Calculated properties

Formula & Space group & System & Method & Remark & Specific surface energy [J/m2] & observed \\
\hline
ordered RhAs0.5Sb0.5 (001) & P2_1/c & 5.8 Å film & r²SCAN & - & 1.5 & - \\
PtRu2Ti3 (110) & P4/mmm & 6.6 Å film & r²SCAN & - & 2.1 & - \\
SrCuZn2Ga & Imm2 & (010) surface, 8.5 Å film & HSE & doubtful: it includes the strain energy of another functional's geometry & 0.9 & - \\
Cs2HOCl & P21/m & (010) surface, 9.3 Å film & MACE-MPA-0 (machine-learned potential) & - & 0.2 & - \\
Cu2InLaO4 (11-20) & P-3m1 & 3.6 Å film & r2SCAN+rVV10 & - & 0.7 & - \\
ordered In0.75Ga0.25As0.5Sb0.5 (100) & C2/m & 13.4 Å film & r²SCAN & doubtful: it includes the strain energy of another functional's geometry & 0.4 & - \\
AuSnSb2 & I-42d & (110) surface, 9.0 Å film & r2SCAN+D3(BJ) & doubtful: it includes the strain energy of another functional's geometry & 0.5 & - \\
EuZn2Sn2 & P4/nmm & (100) surface, 4.5 Å film & HSE & doubtful: it includes the strain energy of another functional's geometry & 0.7 & - \\
Co3Pd2Ni3 & R3m & (11-20) surface, 3.8 Å film & EAM (force field) & - & 2.0 & - \\
Ga (gallium) & Cmcm & (010)-oriented surface, 4.0 Å film & TM & doubtful: it includes the strain energy of another functional's geometry & 1.0 & Ga (Cmce): mean surface energy = 0.767 J/m² (283 to 293 K) \\
SSnTe (110) & Imma & 5.5 Å film & GGA-PBEsol & - & 0.3 & - \\
CaSnO3 & Cmcm & (110) surface, 9.0 Å film & optB86b-vdW & doubtful: it includes the strain energy of another functional's geometry & 1.8 & - \\